First-principles data

ωB97M-V//ωB97X-D3(BJ) gives the gas-phase dissociative electron attachment e⁻ + Mo(acac)3 → Mo(acac)2 + acac⁻ (acac: acetylacetonato) (remark: not checked against measurements) a thermochemical threshold energy at 0 K of 1.37 eV.
PBE0-D3(BJ)//ωB97X-D3(BJ) gives the gas-phase dissociative ionization SiCl3(hfac) + e⁻ → SiCl3 + hfac⁺ (rearranged) + 2 e⁻ (hfac: hexafluoroacetylacetonato) (remark: not checked against measurements) a thermochemical threshold energy at 0 K of 14.03 eV.
ωB97M-V//ωB97X-D3(BJ) predicts that the gas-phase dissociative electron attachment e⁻ + LaH(OEt)2 → LaH(OEt) + OEt⁻ (remark: not checked against measurements) has a thermochemical threshold energy at 0 K of 3.27 eV.
CCSD(T)//ωB97X-D3(BJ) gives the gas-phase dissociative electron attachment e⁻ + GaCl2(OiPr) → GaCl2 + OiPr⁻ (remark: not checked against measurements) a thermochemical threshold energy at 0 K of 2.11 eV.
PBE0-D3(BJ)//ωB97X-D3(BJ) gives the gas-phase dissociative ionization e⁻ + ZrCl2(NMe2)2 → ZrCl2(NMe2) + NMe2⁺ (rearranged) + 2 e⁻ (remark: not checked against measurements) a thermochemical threshold energy at 0 K of 9.57 eV.
r2SCAN-D4//ωB97X-D3(BJ) gives the gas-phase ion-pair formation e⁻ + Fe(CO)4(N2) → Fe(CO)4⁻ + N2⁺ + e⁻ (remark: not checked against measurements; the double hybrid and the other functionals disagree) a thermochemical threshold energy at 0 K of 13.69 eV.
B2GP-PLYP-D3(BJ)//ωB97X-D3(BJ) predicts that the gas-phase dissociative ionization e⁻ + GeCl3(hfac) → GeCl2(hfac)⁺ + Cl + 2 e⁻ (hfac: hexafluoroacetylacetonato) (remark: not checked against measurements) has a thermochemical threshold energy at 0 K of 10.32 eV.
ωB97M-V//ωB97X-D3(BJ) gives the gas-phase dissociative electron attachment e⁻ + MnEt(CO)4 → MnEt(CO)3⁻ + CO (remark: not checked against measurements; the double hybrid and the other functionals disagree) a thermochemical threshold energy at 0 K of 0.01 eV.
r2SCAN-D4//ωB97X-D3(BJ) predicts that the gas-phase dissociative ionization e⁻ + MgCp2(NH3) → MgCp2⁺ + NH3 + 2 e⁻ (remark: not checked against measurements) has a thermochemical threshold energy at 0 K of 8.03 eV.
r2SCAN-D4//ωB97X-D3(BJ) gives the gas-phase dissociative ionization e⁻ + CrO2H(NMe2) → CrO2(NMe2)⁺ + H + 2 e⁻ (remark: not checked against measurements; the double hybrid and the other functionals disagree) a thermochemical threshold energy at 0 K of 11.08 eV.
CCSD(T)//ωB97X-D3(BJ) predicts that the gas-phase dissociative electron attachment e⁻ + CrO2H(NMe2) → Cr(O)H(NMe2)⁻ + O (remark: not checked against measurements; a large triples correction) has a thermochemical threshold energy at 0 K of 4.48 eV.
CCSD(T)//ωB97X-D3(BJ) gives gas-phase negative ion formation via e⁻ + WF5(OH) → WF4(OH) + F⁻ (remark: not checked against measurements) a thermochemical threshold energy at 0 K of 1.41 eV.
r2SCAN-D4//ωB97X-D3(BJ) gives gas-phase DEA of Nb(tBu)Cl4 yielding NbCl4⁻ and a neutral tBu radical (remark: not checked against measurements) a thermochemical threshold energy at 0 K of -1.31 eV.
r2SCAN-D4//ωB97X-D3(BJ) gives the gas-phase dissociative ionization e⁻ + Zr(NMe2)(OH)3 → Zr(OH)3 + NMe2⁺ (rearranged) + 2 e⁻ (remark: not checked against measurements) a thermochemical threshold energy at 0 K of 9.45 eV.
CCSD(T)//ωB97X-D3(BJ) predicts that the gas-phase dissociative electron attachment e⁻ + SiF4(NHMe2) → SiF3(NHMe2) + F⁻ (remark: not checked against measurements) has a thermochemical threshold energy at 0 K of 3.56 eV.
PBE0-D3(BJ)//ωB97X-D3(BJ) predicts that the gas-phase dissociative ionization e⁻ + RhCp(CO)(thf) → RhCp(thf) + CO⁺ + 2 e⁻ (thf: tetrahydrofuran) (remark: not checked against measurements) has a thermochemical threshold energy at 0 K of 16.22 eV.
PBE0-D3(BJ)//ωB97X-D3(BJ) gives the gas-phase ion-pair formation e⁻ + Fe(CO)4(NMe3) → Fe(CO)4⁻ + NMe3⁺ + e⁻ (remark: not checked against measurements; the double hybrid and the other functionals disagree) a thermochemical threshold energy at 0 K of 6.38 eV.
B2GP-PLYP-D3(BJ)//ωB97X-D3(BJ) predicts that the gas-phase dissociative electron attachment e⁻ + AsMe2(NEtMe) → AsMe(NEtMe)⁻ + CH3 (remark: not checked against measurements) has a thermochemical threshold energy at 0 K of 1.88 eV.
B2GP-PLYP-D3(BJ)//ωB97X-D3(BJ) predicts that the gas-phase dissociative electron attachment e⁻ + YCl2(NEt2) → YCl2 + NEt2⁻ (remark: not checked against measurements) has a thermochemical threshold energy at 0 K of 3.18 eV.
r2SCAN-D4//ωB97X-D3(BJ) predicts that the gas-phase dissociative electron attachment e⁻ + LaCp2(SH) → LaCp2⁻ + SH (remark: not checked against measurements; a ground state's spin is unsure) has a thermochemical threshold energy at 0 K of 3.40 eV.
PBE0-D3(BJ)//ωB97X-D3(BJ) gives the gas-phase dissociative electron attachment e⁻ + TaCl4(NiPr2) → TaCl3(NiPr2)⁻ + Cl (remark: not checked against measurements; a ground state's spin is unsure) a thermochemical threshold energy at 0 K of 2.69 eV.
CCSD(T)//ωB97X-D3(BJ) gives the gas-phase ion-pair formation e⁻ + Ru(CO)(PMe3) → Ru(CO)⁻ + PMe3⁺ + e⁻ (remark: not checked against measurements; some of this molecule's thresholds have a large triples correction; a ground state's spin is unsure; spin-contaminated) a thermochemical threshold energy at 0 K of 8.58 eV.
PBE0-D3(BJ)//ωB97X-D3(BJ) predicts that Mn(OH)(CH3COCHCOCH3) + e⁻ → Mn(OH) + [CH3COCHCOCH3]⁺ (rearranged) + 2 e⁻, gas phase (acac: acetylacetonato) (remark: not checked against measurements) has a thermochemical threshold energy at 0 K of 12.71 eV.
CCSD(T)//ωB97X-D3(BJ) gives the gas-phase dissociative ionization e⁻ + ScCl2(NEtMe) → ScCl(NEtMe)⁺ + Cl + 2 e⁻ (remark: not checked against measurements) a thermochemical threshold energy at 0 K of 11.12 eV.